According to PBEsol+DMFT, palladium(IV) fluoride [Fdd2] has a largest lasting moment of a d shell in the paramagnet of 0.036 μB and a largest instantaneous moment of a d shell of 1.039 μB. At the r2SCAN meta-GGA level, CdVAlO4 [Imma] shows a density of 5.449 g/cm³, a mean distance to the nearest neighbour of 1.968 Å, a lattice constant a of 5.839 Å, a lattice constant b of 6.025 Å, a lattice constant c of 8.812 Å and a mean distance from Cd to its 4 nearest neighbours of 2.138 Å. At the GGA-PBEsol level, InGa2Se2 [Cm] (on the lattice of InGa2Te2) shows a density of states within about 0.2 eV of the Fermi level of 0.308 states/eV per atom. At the r2SCAN meta-GGA level, NbIrCo [P63/mmc] (at 12 GPa) shows a density of states within about 0.2 eV of the Fermi level of 0.701 states/eV per atom. According to GGA-PBEsol, TiTaSb [I4/mmm] (+5.4% shear strain between [001] and [110]) has a density of states within about 0.2 eV of the Fermi level of 0.620 states/eV per atom, an energy relative to the unstrained cell of 5.455 meV/atom and a shear stress of 1.744 GPa. At the HSE06+D3(BJ) level, ZrAuCl6 [P-1] shows a density of states within about 0.2 eV of the Fermi level of 0.516 states/eV per atom. According to GGA-PBEsol, InGaAlN3 [P3m1] (remark: doubtful) has a static permittivity of 12. According to r2SCAN meta-GGA, CoSnCl5F [P1] has an energy of formation of -1.2 eV/atom. According to PET-OMat-S (machine-learned potential), Ni9InSb2 [P-3m1] has a shear modulus (Hill average) of 70.34 GPa, a Young's modulus (Hill average) of 184.9 GPa, a highest zone-centre vibration of the computed cell of 257.8 cm⁻¹, an energy of mixing from Ni3In and Ni3Sb in the Pm-3m structure of -22.98 meV/atom, a Poisson's ratio (Hill average) of 0.314 and a longitudinal speed of sound in a polycrystal of 5.220 km/s. According to HSE06 hybrid DFT, NiAu3 [I4/mmm] has a density of states within about 0.2 eV of the Fermi level of 0.342 states/eV per atom. According to HSE06 hybrid DFT, Y2Ru2Ga [Immm] has a density of states within about 0.2 eV of the Fermi level of 0.445 states/eV per atom. At the r2SCAN+SOC level, Mn2NiPt9 [P-3m1] shows a net moment of 0.9 μB/atom. According to HSE06 hybrid DFT, AgCuMgSnTe4 [I-4] (+1% uniaxial strain along [001]) has a calculated smallest direct gap of 0.882 eV, an energy relative to the unstrained cell of 0.277 meV/atom and a uniaxial stress, positive in tension of 0.273 GPa. According to MS1, TaAg2In [P4mm] has an energy of formation of 0.1 eV/atom. According to HSE06 hybrid DFT, Y4Ga3Si [Cm] has a longitudinal speed of sound in a polycrystal of 5.378 km/s, a transverse speed of sound in a polycrystal of 3.289 km/s and an elastic Debye temperature of 377.8 K. At the r2SCAN meta-GGA level, Ga3Al2AsSb4 [R3m] (remark: without LO-TO splitting) shows a top optical phonon of 332 cm-1. According to PET-MAD-S 1.6 (machine-learned potential), TiGe [Pnma] has a volume of 16 Å³/atom. According to GGA-PBEsol, ZrIrAuZn [I-4m2] (remark: doubtful) has a Drude plasma energy (mean over directions) of 1.640 eV, a Drude plasma energy (along c) of 1.395 eV, a resistivity times mean free path, ρλ (in the basal plane) of 76.69 10⁻¹⁶ Ω m² and a resistivity times mean free path, ρλ (along c) of 65.35 10⁻¹⁶ Ω m². According to GGA-PBEsol, HfZr2C3 [P3m1] has a calculated smallest direct gap of 0.406 eV. According to SevenNet-0+D3(BJ) (machine-learned potential), BaMgB2O5 [C2] (-0.5% biaxial strain in the (100) plane) (remark: without LO-TO splitting) has a top optical phonon of 1323 cm-1. At the SCAN+rVV10 level, GaAl4N5 [Immm] shows a hole mass (harmonic mean over directions) of 0.665 m_e. At the GFN1-xTB (tight binding) level, In3P2As [P-3m1] (+1% uniaxial strain along [0001]) shows an energy relative to the unstrained cell of 0.478 meV/atom and a uniaxial stress, positive in tension of 0.575 GPa. According to r2SCAN+D3(BJ), RbCaSbCl6 [P312] has a calculated band gap of 3.9 eV. At the GGA-PBEsol level, CdZnIn4O8 [R3m] (+1.6% biaxial strain in the (0001) plane, other dimensions held) (remark: without LO-TO splitting) shows a top optical phonon of 584 cm-1.